DFT results

r²SCAN gives PtRh2Ti3 (space group No. 65) an energy of formation of -0.85 eV/atom.

r²SCAN predicts that Ba2RhPd3Sb4 (space group P-4m2) has an energy of formation of -0.83 eV/atom.

r²SCAN gives Au5CuSc6 (space group No. 65) an energy of formation of -0.76 eV/atom.

r2SCAN+U gives Ta2Ti2Cu3O12 (space group No. 12) an energy of formation of -2.46 eV/atom.

r²SCAN predicts that β-gold monoselenide has an energy of formation of -0.09 eV/atom. In the lab, it shows a formation enthalpy of -1.9 kcal/mol (α, 298 K).

r2SCAN+U predicts that copper ferrite (space group No. 91) has an energy of formation of -1.42 eV/atom. In the lab, CuFe2O4 (phase not stated) shows a formation enthalpy of -230.69 kcal/mol (single crystal, 298 K).

r²SCAN predicts that GaNiRh2 (space group No. 225) has an energy of formation of -0.41 eV/atom.

r2SCAN+rVV10 predicts that Sc2Cl3 (space group C2/m) has an energy of formation of -2.08 eV/atom.

r²SCAN predicts that CuIr2MgSc4 (space group No. 166) has an energy of formation of -0.67 eV/atom.

r²SCAN gives TiUK2S6 (space group No. 8) an energy of formation of -1.44 eV/atom.

r²SCAN gives ordered CaIn0.75Ga0.25 (space group No. 123) an energy of formation of -0.55 eV/atom.

r2SCAN+rVV10 gives Pt3CoO8 (space group No. 166) an energy of formation of -0.70 eV/atom.

r²SCAN predicts that FeLa3 (space group No. 2) has an energy of formation of 0.18 eV/atom.

r2SCAN+rVV10 predicts that PtC4O2N2H10Cl2 (space group No. 2) has an energy of formation of -0.30 eV/atom.

r2SCAN+rVV10 predicts that ReTlLi2Br8 (space group No. 2) has an energy of formation of -0.89 eV/atom.

r2SCAN+rVV10 predicts that BiY4Sb2Se (space group No. 10) has an energy of formation of -1.50 eV/atom.

r²SCAN gives Pu2K2F7 (space group No. 65) an energy of formation of -3.58 eV/atom.

r²SCAN gives CrCoRh2 (space group Pmmm) an energy of formation of -0.05 eV/atom.

r2SCAN+rVV10 predicts that Tl2K4S5 (space group No. 2) has an energy of formation of -0.96 eV/atom.

r²SCAN gives TaZr3C4 (space group No. 65) an energy of formation of -0.96 eV/atom.

r²SCAN predicts that InIrRhSc (space group No. 216) has an energy of formation of -0.84 eV/atom.

r²SCAN gives Cu2YGdO2Se2 (space group No. 99) an energy of formation of -2.17 eV/atom.

r²SCAN predicts that Ga2Ir2Co2FeTi (space group No. 115) has an energy of formation of -0.54 eV/atom.

r²SCAN gives AuPd4Rh (space group No. 12) an energy of formation of 0.03 eV/atom.

r2SCAN+rVV10 gives Np2CeNa3Te6 (space group No. 12) an energy of formation of -1.41 eV/atom.

r2SCAN+rVV10 predicts that HgYRbS3 (space group No. 63) has an energy of formation of -1.50 eV/atom.

r²SCAN gives Ba2Zn4SnGe3 (space group P-4m2) an energy of formation of -0.44 eV/atom.

r²SCAN predicts that GaMg (space group No. 63) has an energy of formation of -0.17 eV/atom. As measured, GaMg (I41/a) has a formation enthalpy of -21.07 kJ/mol (derived from measured fusion and liquid mixing enthalpies, fusion and mixing calorimetry).

r²SCAN predicts that La2Au3In (space group Fmmm) has an energy of formation of -0.83 eV/atom.

r²SCAN predicts that GaRu3Ti4 (space group No. 123) has an energy of formation of -0.71 eV/atom.

r²SCAN gives PtNbTa (space group No. 42) an energy of formation of -0.46 eV/atom.

r²SCAN gives Sn2Pd2Sr (space group No. 11) an energy of formation of -0.75 eV/atom.